Simulation summary

* decomposition of chemisorbed or physisorbed ScI2 to surface-bound ScI and I on Al/Sc-terminated Al3Sc(111): rev-vdW-DF2 transition-state Sc–I bond length for the bond being broken 4.44 Å, imaginary frequency of the transition state (magnitude, rigid slab) 32 1/cm, net atomic Bader charges summed over the adsorbate in the transition state -0.03 e, ΔZPE‡ (forward) -0.01 eV